* Al7Sn3 (C2/m): HSE (remark: doubtful) density of states within about 0.2 eV of the Fermi energy 0.363 states/eV per atom
* ScMoB2 (No. 38): HSE density of states within about 0.2 eV of the Fermi energy 0.299 states/eV per atom, Fermi velocity averaged over the Fermi surface 5.478 10⁵ m/s
* C15 CaAl2: r²SCAN density of states within about 0.2 eV of the Fermi energy 0.434 states/eV per atom, direction-averaged Drude plasma frequency 6.006 eV, ρ × λ (directional average) 11.79 10⁻¹⁶ Ω m²
* Hf2GaGe3 (No. 166): r²SCAN density of states within about 0.2 eV of the Fermi energy 0.584 states/eV per atom, direction-averaged Drude plasma frequency 5.000 eV, in-plane Drude plasma frequency 5.363 eV, c-axis Drude plasma frequency 4.177 eV, ρ × λ (directional average) 11.81 10⁻¹⁶ Ω m², resistivity–mean free path product in the basal plane 10.47 10⁻¹⁶ Ω m²
* Hf2CO (No. 123): r²SCAN+rVV10 density of states within about 0.2 eV of the Fermi energy 0.317 states/eV per atom, Fermi velocity averaged over the Fermi surface 8.328 10⁵ m/s
* WGa2 (No. 63), fixed WAl2 cell: LAK density of states within about 0.2 eV of the Fermi energy 0.206 states/eV per atom
* V4N3 (No. 139): HSE density of states within about 0.2 eV of the Fermi energy 0.269 states/eV per atom
* TaMoPd2 (No. 65): optB88-vdW density of states within about 0.2 eV of the Fermi energy 0.702 states/eV per atom, Fermi velocity averaged over the Fermi surface 4.155 10⁵ m/s
* Nb4N2SnS (No. 187), fixed Nb4B2SnS cell: HSE density of states within about 0.2 eV of the Fermi energy 0.615 states/eV per atom
* MnCoPtAl (No. 216): PBEsol+SOC density of states within about 0.2 eV of the Fermi energy 0.255 states/eV per atom, largest single-site spin moment (m_max) 3.376 μ_B, largest orbital moment magnitude on any atom 0.042 μ_B
* L12 TiPd3: HSE density of states within about 0.2 eV of the Fermi energy 0.304 states/eV per atom, Fermi velocity averaged over the Fermi surface 3.142 10⁵ m/s
* Sr2ZrAlO6 (No. 225), fixed Sr2TiAlO6 cell: HSE density of states within about 0.2 eV of the Fermi energy 0.347 states/eV per atom
* TiW3N4 (P-6m2): HSE density of states within about 0.2 eV of the Fermi energy 0.278 states/eV per atom
* trigonal BaSi2 (No. 164), at p = 4 GPa: MS2 (remark: doubtful) density of states within about 0.2 eV of the Fermi energy 0.299 states/eV per atom
* K6Hg3O (No. 12), at p = 2 GPa: HSE density of states within about 0.2 eV of the Fermi energy 0.432 states/eV per atom
* EuRhSi (No. 129): optPBE-vdW density of states within about 0.2 eV of the Fermi energy 1.105 states/eV per atom, spin polarization near the Fermi level 52.65 %, largest single-site spin moment (m_max) 6.592 μ_B